Calculated properties

We ran r2SCAN on AgPdZr [I4mm, #107] and found that its volume is 18.0 Å³/atom.
We ran r²SCAN+D4 on CdZnO2 [P4/mmm, #123] (+3.6% uniaxial strain along [001]) and found that its theoretical bandgap is 0.00 eV.
We ran LDA on Mg3RhAg2 [P4/mmm] and found that its elastic modulus C33 is 108.4 GPa, its elastic modulus C44 is 65.79 GPa, its νH is 0.298, its polycrystalline longitudinal sound velocity is 4.758 km s⁻¹, its transverse sound velocity vt of the polycrystalline aggregate is 2.550 km s⁻¹ and its ΘD (elastic) is 336.4 K.
When HfZrB4 [Pmmm] (1 + 1 superlattice) is calculated with AM05+SOC, the theoretical bandgap is 0.00 eV.
When ZnCd2SeTe2 [I-4m2, #119] (+1.2% shear strain between [001] and [100]) is calculated with PET-OMat-S+D3(BJ) (machine-learned potential), the strain energy Es is 0.266 meV atom⁻¹ and the shearing stress is 0.247 GPa.
When BiCd2Mg2Li4Sb3 [Fmm2, #42] is calculated with PET-MAD-S 1.6 (machine-learned potential), the transverse sound velocity vt of the polycrystalline aggregate is 2.329 km s⁻¹ and the ΘD (elastic) is 262.5 K.
We ran r2SCAN on zinc-blende BeS [F-43m, #216] (-0.5% biaxial strain in the (111) plane) and found that its strain energy Es is 0.593 meV atom⁻¹ and its average in-plane normal stress (+ tensile, − compressive) is -1.204 GPa.
When BiAuSr2O6 [C2/m, #12] (+1.6% biaxial strain in the (010) plane) is calculated with MACE-MPA-0+D3(BJ) (machine-learned potential), the strain energy Es is 3.308 meV atom⁻¹ and the average in-plane normal stress (+ tensile, − compressive) is 2.127 GPa.